Simulation summary

phosphosilicate glass (P/Si molar ratio 0.125, simulated as Si32P4O74), reaction Si-O + HBr → Si-Br + H-O of one molecule with one Si-O bond, lowest among the bonds of this kind examined / rev-vdW-DF2 on r2SCAN+rVV10 geometries (remark: barely checked against measurements; the glass is a bond-switching model; probably about 0.2 eV too low, to judge by coupled cluster on molecules) / transition-state energy (relative to the free gas and the empty glass): 0.61 eV
a-InGaO (In:Ga = 1:5), Ga atom (bonded to 4 O; 3.18 Å from the defect) at interstitial H (charge -1; as H on metal; nearest metals Ga at 1.5 Å, Ga at 2.5 Å, In at 2.5 Å, Ga at 3.0 Å and Ga at 3.2 Å) / DFT-r2SCAN (remark: not checked against measurements; a learned potential made the glass; usually not the lowest form at this charge; includes a lasting rearrangement of the glass; without the cell's charged background, about 0.2 eV higher per unit of positive charge; with the core hole its sign may differ) / initial-state Ga 1s binding-energy shift (relative to its element's mean in the defect-free film): 0.22 eV / initial-state Ga 1s binding-energy shift (relative to the same atom without the defect): 0.01 eV